First-principles data

## ordered Ga₀.₂₅Al₀.₇₅P (P-43m), sodium substitutional on aluminum, an ordered alloy
DFT (r2SCAN) results
Bader charge on Na for defect charge state q = +1: 0.79 e
Bader charge on Na for defect charge state q = 0: 0.79 e
Bader charge on Na for defect charge state q = -2: 0.78 e